First-principles data

V3S4 (space group C2/m, #12), (110) slab, 6.1 Å film
functional: r²SCAN
remark: not the ground state; doubtful
near-Fermi-level density of states (DOS, window half-width ≈ 0.2 eV): 0.337 states/eV per atom
spin polarisation of the electronic states near the Fermi level: 86.57 %
maximum spin magnetic moment on a single atom: 1.960 Bohr magnetons

Hf2TaNbGe2 (space group Immm, #71), (100) slab, 5.7 Å film
functional: r²SCAN
near-Fermi-level density of states (DOS, window half-width ≈ 0.2 eV): 1.011 states/eV per atom

SrCo2PAs (space group I4mm, #107)
functional: PBEsol+SOC
near-Fermi-level density of states (DOS, window half-width ≈ 0.2 eV): 0.750 states/eV per atom
maximum spin magnetic moment on a single atom: 0.289 Bohr magnetons
highest atom-resolved orbital moment m_L in absolute value: 0.003 Bohr magnetons

NiCuAl2 (space group R3m, #160), (11-20) slab, 4.1 Å film
functional: PBEsol
near-Fermi-level density of states (DOS, window half-width ≈ 0.2 eV): 0.704 states/eV per atom

Ba4AgIn (space group P4/mmm, #123), (101) slab, 15.9 Å film
functional: PBEsol
near-Fermi-level density of states (DOS, window half-width ≈ 0.2 eV): 1.118 states/eV per atom

PdTeSe (space group P21/m, #11)
functional: PBEsol
near-Fermi-level density of states (DOS, window half-width ≈ 0.2 eV): 0.478 states/eV per atom

ScCu2Si (space group Cmcm), (001) surface, 12.6 Å film
functional: HISS
near-Fermi-level density of states (DOS, window half-width ≈ 0.2 eV): 0.184 states/eV per atom

Y3Ir2NiAl3 (space group P-62m), (10-10) surface, 6.0 Å film
functional: HSEsol
near-Fermi-level density of states (DOS, window half-width ≈ 0.2 eV): 0.564 states/eV per atom

ScMoO2 (space group R-3m, #166), (11-20) slab, 7.6 Å film
functional: vdW-DF-cx
near-Fermi-level density of states (DOS, window half-width ≈ 0.2 eV): 0.424 states/eV per atom

Mg4La2NiAu (space group Amm2, #38), (110) slab, 9.7 Å film
functional: PBEsol
near-Fermi-level density of states (DOS, window half-width ≈ 0.2 eV): 0.776 states/eV per atom

Ti5NiGa4 (space group P4/mmm, #123)
functional: optB88-vdW
near-Fermi-level density of states (DOS, window half-width ≈ 0.2 eV): 0.782 states/eV per atom

ScPd7As2 (space group I4/mmm)
functional: PBEsol
near-Fermi-level density of states (DOS, window half-width ≈ 0.2 eV): 0.395 states/eV per atom
G_H: 48.66 GPa
E_Hill: 132.9 GPa
elastic constant C11: 219.1 GPa
elastic constant C12: 133.8 GPa
elastic constant C13: 142.3 GPa

Y4Ga2N (space group I4/mmm, #139)
functional: vdW-DF3-opt2
near-Fermi-level density of states (DOS, window half-width ≈ 0.2 eV): 0.549 states/eV per atom

Ta3Mo, thin (100)-oriented layer, about 9 Å thick ({110} on the underlying cubic axes), with V for the outermost Mo
functional: HISS
near-Fermi-level density of states (DOS, window half-width ≈ 0.2 eV): 0.798 states/eV per atom

Nb8Ni (space group I4/mmm, #139), (110) slab, 13.5 Å film
functional: HSE06
near-Fermi-level density of states (DOS, window half-width ≈ 0.2 eV): 0.922 states/eV per atom

beta-LiSn, (001) slab, 17.1 Å film
functional: optB88-vdW
near-Fermi-level density of states (DOS, window half-width ≈ 0.2 eV): 0.440 states/eV per atom

MgGa2, thin (0001)-oriented layer, about 10 Å thick
functional: LDA
remark: doubtful
near-Fermi-level density of states (DOS, window half-width ≈ 0.2 eV): 0.422 states/eV per atom

SrLaGe4 (space group I-4m2), (100) surface, 11.2 Å film
functional: PBEsol
near-Fermi-level density of states (DOS, window half-width ≈ 0.2 eV): 0.475 states/eV per atom

RhPt5, thin (100)-oriented layer, about 10 Å thick
functional: TM
near-Fermi-level density of states (DOS, window half-width ≈ 0.2 eV): 1.778 states/eV per atom

VO (space group P4/nmm, #129), (001) slab, 13.4 Å film
functional: HSE06
near-Fermi-level density of states (DOS, window half-width ≈ 0.2 eV): 0.145 states/eV per atom
spin polarisation of the electronic states near the Fermi level: 80.90 %
maximum spin magnetic moment on a single atom: 1.873 Bohr magnetons

RhPd3As8 (space group R-3, #148), (0001) slab, 3.5 Å film
functional: PBEsol
near-Fermi-level density of states (DOS, window half-width ≈ 0.2 eV): 0.423 states/eV per atom

InSn3, (0001) film, about 11 Å thick
functional: PBEsol
remark: doubtful
near-Fermi-level density of states (DOS, window half-width ≈ 0.2 eV): 0.505 states/eV per atom

Ti2Al (space group Pnma, #62), (100) slab, 10.2 Å film
functional: LDA
near-Fermi-level density of states (DOS, window half-width ≈ 0.2 eV): 1.208 states/eV per atom

Ti3RhPt2, thin (110)-oriented layer, about 8 Å thick ({110} on the underlying tetragonal axes), with Pd for the outermost Pt
functional: HSE06
near-Fermi-level density of states (DOS, window half-width ≈ 0.2 eV): 0.572 states/eV per atom
spin polarisation of the electronic states near the Fermi level: 26.35 %
maximum spin magnetic moment on a single atom: 1.190 Bohr magnetons

NbTi2Mo2S10 (space group Cm), sheet, 2 layers
functional: HSE06+D3(BJ)
near-Fermi-level density of states (DOS, window half-width ≈ 0.2 eV): 0.319 states/eV per atom

HfPd2Au (space group P4/mmm, #123), (110) slab, 4.8 Å film
functional: HSE06
remark: doubtful
near-Fermi-level density of states (DOS, window half-width ≈ 0.2 eV): 0.392 states/eV per atom

Ti3C2N (space group Immm, #71), (010) slab, 10.6 Å film
functional: r²SCAN-L
near-Fermi-level density of states (DOS, window half-width ≈ 0.2 eV): 0.209 states/eV per atom

Pt3Ga (space group I4/mcm, #140), (101) slab, 11.2 Å film
functional: TM
near-Fermi-level density of states (DOS, window half-width ≈ 0.2 eV): 0.638 states/eV per atom

Mn2ZnC (space group R-3m, #166), (11-20) slab, 7.0 Å film
functional: HISS
near-Fermi-level density of states (DOS, window half-width ≈ 0.2 eV): 0.262 states/eV per atom
spin polarisation of the electronic states near the Fermi level: 2.25 %
maximum spin magnetic moment on a single atom: 3.473 Bohr magnetons

Hf4RuZn3 (space group P4/mmm), (110) surface, 4.6 Å film
functional: r²SCAN
near-Fermi-level density of states (DOS, window half-width ≈ 0.2 eV): 1.088 states/eV per atom

YPd2Si2 (space group I4/mmm, #139), (100) slab, 10.2 Å film
functional: r²SCAN+SOC
near-Fermi-level density of states (DOS, window half-width ≈ 0.2 eV): 0.552 states/eV per atom

orthorhombic Cu2GeSe3 (space group Imm2), (010) surface, 17.5 Å film
functional: r²SCAN+D3(BJ)
near-Fermi-level density of states (DOS, window half-width ≈ 0.2 eV): 0.110 states/eV per atom